Computed values

Within EAM (force field), Fe<sub>9</sub>Mo<sub>3</sub>Co<sub>2</sub> (Amm2) is found to have a cell volume per atom of 12 Å3/atom.
Within r²SCAN, Ba<sub>6</sub>Sr<sub>8</sub>Ca (R-3) is found to have a cell volume per atom of 60 Å3/atom.
Within GGA-PBEsol, RbCsAu<sub>4</sub>P<sub>2</sub> (F222) is found to have a cell volume per atom of 32 Å3/atom.
Within r2SCAN+rVV10, GeAs<sub>2</sub>Te<sub>4</sub> (R-3m) is found to have a cell volume per atom of 28 Å3/atom.
Within r2SCAN+rVV10, NbPt<sub>6</sub>Ni<sub>2</sub> (C2/m) is found to have a cell volume per atom of 14 Å3/atom.
Hf<sub>3</sub>Ta<sub>2</sub>S<sub>6</sub>Se<sub>4</sub> (Cm) was studied in rev-vdW-DF2, where its cell volume per atom equals 22 Å3/atom.
Within PET-OMat-S (machine-learned potential), Sc<sub>3</sub>PdAg<sub>2</sub> (P4/mmm) is found to have a cell volume per atom of 20 Å3/atom.
Within r²SCAN, Ba<sub>2</sub>SeH<sub>2</sub> (P-3m1) is found to have a cell volume per atom of 27 Å3/atom.
LaRhSn<sub>2</sub> (P2<sub>1</sub>/m) was studied in PET-OMat-S (machine-learned potential), where its cell volume per atom equals 24 Å3/atom.
Within SevenNet-l3i5 (machine-learned potential), La<sub>3</sub>Co<sub>3</sub>Bi (P6<sub>3</sub>/m) is found to have a cell volume per atom of 25 Å3/atom.
Within GGA-PBEsol, LaRh<sub>2</sub>Si<sub>2</sub> (Fmmm) is found to have a cell volume per atom of 17 Å3/atom.
Ba<sub>2</sub>Au<sub>2</sub>Sn (C2/m) was studied in GGA-PBEsol, where its cell volume per atom equals 29 Å3/atom.
FrCsH<sub>2</sub>O<sub>2</sub> (Cm) was studied in GGA-PBEsol, where its cell volume per atom equals 18 Å3/atom.
Within MACE-MPA-0 (machine-learned potential), Hf<sub>4</sub>TaN<sub>4</sub> (I4/m) is found to have a cell volume per atom of 13 Å3/atom.
Mg<sub>3</sub>HfTi<sub>2</sub>N<sub>6</sub> (C2/m) was studied in HSE, where its cell volume per atom equals 10 Å3/atom.
YSc<sub>2</sub>Hf<sub>3</sub>C<sub>3</sub>N<sub>3</sub> (Cm) was studied in r²SCAN, where its cell volume per atom equals 13 Å3/atom.